DFT results

compound	space group	case	functional	remark	isotropic hyperfine parameter A$_{iso}$ of ¹⁴N [MHz]	b(¹⁴N) in A∥ = a + 2b [MHz]
beta-Si3N4	P63/m	C on Si's site next to a vacancy of Si, charge 0, spin 1, about C1 symmetry, nucleus: N with 1 N at 1.37 Å and 2 Si at 1.84 to 1.85 Å, 3.71 Å from the atom with the most spin	r2SCAN on HSE06 geometries	the ground state is unsure; in a test radical the isotropic part was over 25% off the all-electron value	19.4	11.1